{"compound": "Ga2AlNP2", "space_group": "P3m1, No. 156", "system": "under biaxial strain of +2% in the (0001) plane", "method": "PET-OMAD-S+D3(BJ) (machine-learned potential)", "E_strained − E_unstrained [meV/atom]": 7.791, "average of the two in-plane principal stresses (tension taken as positive) [GPa]": 3.708}
{"compound": "sphalerite-type CdSe", "system": "-3% strain applied along the [111] axis", "method": "DFT (r2SCAN)", "E_strained − E_unstrained [meV/atom]": 4.954, "axial stress under uniaxial loading (tensile positive) [GPa]": -1.691}
{"compound": "CaSn2", "space_group": "P-3m1, No. 164", "system": "+3% strain applied along the [11-20] axis", "method": "DFT (PBEsol)", "E_strained − E_unstrained [meV/atom]": 1.851, "axial stress under uniaxial loading (tensile positive) [GPa]": 0.533}
{"compound": "TaW3Mo4", "space_group": "Pmmm", "system": "-0.75% biaxial strain in the (100) plane", "method": "DFT (r2SCAN)", "remark": "doubtful", "E_strained − E_unstrained [meV/atom]": 3.132}
{"compound": "cubic CaSiO3 perovskite", "space_group": "Pm-3m, No. 221", "system": "(110)-plane biaxial strain: +4.5%, cell clamped out of plane", "method": "rigid-ion Morse (force field)", "E_strained − E_unstrained [meV/atom]": 62.26, "average of the two in-plane principal stresses (tension taken as positive) [GPa]": 20.62}
{"compound": "SrPb3S4", "space_group": "R-3m, No. 166", "system": "-1% strain applied along the [1-100] axis", "method": "mBEEF", "E_strained − E_unstrained [meV/atom]": 0.659, "axial stress under uniaxial loading (tensile positive) [GPa]": -0.693}
{"compound": "YRhTe", "space_group": "F-43m, No. 216", "system": "under biaxial strain of -2.4% in the (111) plane", "method": "DFT-LDA", "E_strained − E_unstrained [meV/atom]": 16.11, "average of the two in-plane principal stresses (tension taken as positive) [GPa]": -4.886}
{"compound": "NaLiCdO2", "space_group": "C2/m, No. 12", "system": "under biaxial strain of +2.25% in the (001) plane", "method": "MACE-MPA-0 (machine-learned potential)", "E_strained − E_unstrained [meV/atom]": 5.110, "average of the two in-plane principal stresses (tension taken as positive) [GPa]": 2.569}
{"compound": "MnPd2Pb", "space_group": "Fm-3m, No. 225", "system": "under biaxial strain of +2.4% in the (001) plane", "method": "hybrid DFT (HSE06)", "remark": "doubtful", "E_strained − E_unstrained [meV/atom]": 4.816}
{"compound": "MgCN2", "space_group": "R-3m, No. 166", "system": "+1% strain applied along the [0001] axis", "method": "CHGNet 0.3.0 (machine-learned potential)", "E_strained − E_unstrained [meV/atom]": 0.834, "axial stress under uniaxial loading (tensile positive) [GPa]": 2.234}
{"compound": "Cu3Sc3SiSe8", "space_group": "P-4, No. 81", "system": "under biaxial strain of -3.6% in the (001) plane", "method": "DFT (r2SCAN)", "E_strained − E_unstrained [meV/atom]": 6.510, "average of the two in-plane principal stresses (tension taken as positive) [GPa]": -1.221}
{"compound": "InAl3As2Sb2", "space_group": "R3m, No. 160", "system": "under biaxial strain of +3% in the (0001) plane", "method": "DFT (r2SCAN)", "E_strained − E_unstrained [meV/atom]": 19.00, "average of the two in-plane principal stresses (tension taken as positive) [GPa]": 3.519}
{"compound": "AlN", "space_group": "F-43m", "system": "-1% uniaxial strain along [110]", "method": "DFT (PBEsol)", "E_strained − E_unstrained [meV/atom]": 1.054, "axial stress under uniaxial loading (tensile positive) [GPa]": -3.188}
{"compound": "GaAl3N4", "space_group": "Cm", "system": "-1.5% biaxial strain in the (001) plane", "method": "DFT (r2SCAN)", "E_strained − E_unstrained [meV/atom]": 6.583, "average of the two in-plane principal stresses (tension taken as positive) [GPa]": -6.500}
{"compound": "Al2BP3", "space_group": "Imm2", "system": "+0.75% biaxial strain in the (001) plane", "method": "MACE-MPA-0 (machine-learned potential)", "E_strained − E_unstrained [meV/atom]": 0.716, "average of the two in-plane principal stresses (tension taken as positive) [GPa]": 0.861}
{"compound": "CaPtPb2O6", "space_group": "Cmmm", "system": "+4.5% uniaxial strain along [100]", "method": "DFT (PBEsol)", "E_strained − E_unstrained [meV/atom]": 13.79, "axial stress under uniaxial loading (tensile positive) [GPa]": 6.976}